When a chromium interstitial in zinc-blende CdS is calculated with r2SCAN with HSE06 band edges (remark: further charges may be stable), the zero phonon line (electron capture at charge +2) is 1.06 eV, the relaxation energy (electron capture at charge +2) is 0.44 eV, the mean phonon energy (electron capture at charge +2) is 27 meV, the lower bound on the Huang Rhys factor (electron capture at charge +2) is 16.1, the classical barrier to nonradiative capture (electron capture at charge +2) is 0.22 eV and the emission peak if radiative (electron capture at charge +2) is 0.62 eV.